First-principles data

- ScTiB₄ in #191, m/n superlattice, m = 1, n = 1: DFT-r2SCAN c-axis resistivity scaling figure of merit (ρ0λ) 12.33 10⁻¹⁶ Ω m²
- hcp Sc in P63/mmc: DFT-r2SCAN c-axis resistivity scaling figure of merit (ρ0λ) 5.078 10⁻¹⁶ Ω m²
- ZrTiAgIn in #99, using the ZrTiCuIn cell parameters: DFT-PBEsol c-axis resistivity scaling figure of merit (ρ0λ) 29.39 10⁻¹⁶ Ω m²
- φ-AgIn₂ in #140: DFT-PBEsol c-axis resistivity scaling figure of merit (ρ0λ) 9.891 10⁻¹⁶ Ω m²
- Ta₃W₂Mo in #123: DFT-r2SCAN c-axis resistivity scaling figure of merit (ρ0λ) 7.350 10⁻¹⁶ Ω m²
- Sc₂Si in #129: DFT-r2SCAN c-axis resistivity scaling figure of merit (ρ0λ) 29.30 10⁻¹⁶ Ω m²
- Hf2ZrAgN in P4/mmm: DFT-r2SCAN c-axis resistivity scaling figure of merit (ρ0λ) 14.68 10⁻¹⁶ Ω m²
- hexagonal niobium diboride: DFT-PBEsol c-axis resistivity scaling figure of merit (ρ0λ) 5.827 10⁻¹⁶ Ω m²
- BaZnIn₃ in #119: DFT-PBEsol c-axis resistivity scaling figure of merit (ρ0λ) 23.80 10⁻¹⁶ Ω m²
- BaCuGa in #129, using the BaPdGa cell parameters: DFT-PBEsol c-axis resistivity scaling figure of merit (ρ0λ) 44.82 10⁻¹⁶ Ω m²
- ScPdSi in #194, using the LaPdSi cell parameters: DFT-r2SCAN c-axis resistivity scaling figure of merit (ρ0λ) 27.80 10⁻¹⁶ Ω m²
- BaAuZnGa₂ in #119: DFT-PBEsol c-axis resistivity scaling figure of merit (ρ0λ) 17.45 10⁻¹⁶ Ω m²
- YAgZn in #187, using the YAgAl cell parameters: DFT-r2SCAN c-axis resistivity scaling figure of merit (ρ0λ) 11.01 10⁻¹⁶ Ω m²
- GaZn₅ in #187: DFT-PBEsol c-axis resistivity scaling figure of merit (ρ0λ) 8.477 10⁻¹⁶ Ω m²
- Y₃Rh₂Ag in #123: DFT-r2SCAN c-axis resistivity scaling figure of merit (ρ0λ) 15.61 10⁻¹⁶ Ω m²
- CaTiB4 in P6/mmm: r²SCAN+rVV10 c-axis resistivity scaling figure of merit (ρ0λ) 18.67 10⁻¹⁶ Ω m²